Calculated properties

a-In-Ga-O (cation ratio In:Ga = 2:1), mean spectrum of 8 random O atoms, defect-free, melt-quenched sample 5, broadened by 1 eV, energy scale aligned to the experimental peak of ZnO by LAK with a full core hole on r2SCAN geometries (remark: not checked against measurements; a learned potential made the glass) -> peak cross-section of the O K-edge absorption (1st of 2 peaks) 1.03 Mb, peak cross-section of the O K-edge absorption (2nd of 2 peaks) 0.68 Mb
NbP in I41md, free-standing 1.09 nm thick (112) film, 10 atomic layers, unlike faces with the top one Nb-terminated, with 3.4 N atoms/nm² adsorbed in an ordered layer on the top face by r²SCAN (remark: magnetic here, unlike the bulk, perhaps spuriously; functionals differ widely on its moments) -> density of states at the Fermi level (per atom of the conductor) 0.388 states/(eV atom)
the reaction (CH3)3CNH2* + O* → CH3C(CH2)(CH3)NH2* + OH* on Ru(0001) precovered with 9.8 O per nm², 1.02 nm² cell by harmonic transition-state theory on RPBE//rev-vdW-DF2 (remark: may be too fast, as any rise to the separated fragments isn't counted) -> log10 of the forward rate constant in s⁻¹ (200 °C, per site at unit coverages) -8.8, log10 of the forward rate constant in s⁻¹ (300 °C, per site at unit coverages) -5.2, log10 of the forward rate constant in s⁻¹ (400 °C, per site at unit coverages) -2.6
amorphous In-Ga-Zn oxide (In:Ga:Zn = 4:1:1), In atom (bonded to 5 O; to 6 O without the defect; 2.49 Å from the defect) at an O vacancy (charge +2; the missing O was bonded to 2 In, 1 Ga and 1 Zn; nearest metals Zn at 2.2 Å, Ga at 2.3 Å, In at 2.5 Å, In at 2.5 Å and Ga at 3.2 Å) by r²SCAN (remark: such values missed their lab check, which had only other elements; a learned potential made the glass; includes a lasting rearrangement of the glass; the sign means little, as η is near 1) -> quadrupole coupling C_Q of ¹¹⁵In 118 MHz, field-gradient asymmetry η 0.97
pristine copper (111) substrate, Sn atom (bonded to 4 N, and to 2 Cu of the surface) of intact adsorbed Sn(NMe2)4, coverage 0.67 × 10¹⁴ cm⁻² by PBEsol ΔSCF on r2SCAN+rVV10 geometries (remark: not checked against measurements; partly dissociated, with a bond stretched by over 18%; at best metastable, as a reacted form is lower) -> core-level Sn 3d5/2 binding-energy shift (relative to Sn bonded to 4 N in gaseous Sn(NMe2)4, after adding the adsorbate-free surface's work function) -1.41 eV
hydroxylated monoclinic HfO2(-111), with 2.3 terminal OH and 2.3 bridging OH per nm², Si atom (in C5H12CuSi; bonded to 4 C) of the adsorbed product of the step O-H* + Cu(hfac)(vtms) → O-Cu(vtms)* + Hhfac (vtms = vinyltrimethylsilane), coverage 0.76 per nm² by r2SCAN+rVV10 (remark: the product may have lower forms) -> shortest bond length Si-C 1.87 Å, longest bond length Si-C 1.88 Å, height above the adsorbate-free surface's top heavy atom 2.6 Å
rearranged form of amorphous SiO2 with OH, then modified (added HF: 4.1 per nm²), recoil ejection of H2O from the surface, kick along the outward normal to the group H2O as a whole, which has no covalent bonds to the surface and whose H is outermost, 1.45 nm² cell at 0 K, one trajectory after a recoil of 1.048 eV by r2SCAN molecular dynamics (remark: may be off, as the trajectory didn't conserve energy well; a learned potential made the glass) -> gain in potential energy (at 16.3 fs) 0.11 eV, gain in potential energy (at 32.8 fs) 0.26 eV, gain in potential energy (at 50.8 fs) 0.40 eV, gain in potential energy (at 70.3 fs) 0.48 eV, gain in potential energy (at 92.8 fs) 0.57 eV, gain in potential energy (at 118.3 fs) 0.65 eV
a-Ga-Zn-O (cation ratio Ga:Zn = 5:1), O atom (bonded to 2 Ga; 2.30 Å from the defect) at an O vacancy holding one H (charge +1; as H on metal; the missing O was bonded to 3 Ga; nearest metals Ga at 1.8 Å, Ga at 2.1 Å, Ga at 2.9 Å, Ga at 3.1 Å and Ga at 3.7 Å) by HSE06 on r2SCAN geometries (remark: such values missed their lab check; a learned potential made the glass; includes a lasting rearrangement of the glass) -> quadrupole coupling C_Q of ¹⁷O -6.60 MHz
bare monoclinic ZrO2(-111), F atom (bonded to Zr of the surface) of reacted SiMe3F (split into C3H9Si (on O) and F (on Zr)), coverage 0.75 per nm² by HSE06 ΔSCF on r2SCAN+rVV10 geometries (remark: its lab check passed, but had no case like this; other products may be lower) -> core-level F 1s binding energy (from the vacuum level of the adsorbate-free surface, calibrated to one measured line) 688.92 eV
ZrSi2 in Cmcm, free-standing 0.55 nm thick (001) film, 3 atomic layers, 300 K, current along [100] by RPBE on rescaled r2SCAN geometries (remark: not checked against measurements) -> ballistic conductance per width 5.12 G₀/nm, ballistic conductance per cross-sectional area 0.717 ×10¹⁵ S/m², ratio to the bulk's ballistic conductance per area 2.10, ratio to the bulk's conductivity (at the same constant relaxation time) 1.86
second intermediate in the aqueous cleavage of the Si-N bond of Si(NHSiH3)2(NH2)-NHSiH3 (a cluster model of silicon nitride) by two HF, 3 further explicit waters, etchant at 1 mol/L, its parts already together, associative path; at this point: adduct by B3LYP-D4/C-PCM -> Si-N distance (bond to the leaving group) 1.860 Å, Si-F distance (new bond) 1.718 Å, angle between the new bond and the bond to the leaving group 89 degrees
bare cubic TaN(100), distorted, C atom (bonded to 2 H and C, and to Ta of the surface; one of 2 alike) of intact adsorbed C2H4, coverage 0.65 per nm² by RPBE ΔSCF on r2SCAN+rVV10 geometries (remark: its lab check passed, but had no case like this; the thin slab distorts; the surface is metastable, as it has a lower form; the slab is probably too thin, so it may be 0.4 eV off) -> core-level C 1s binding energy (from the Fermi level, calibrated to one measured line) 283.21 eV